Q: What does r2SCAN give for Ag9Zn2Ga [P4/mmm]?
A: The theoretical bandgap is 0.00 eV.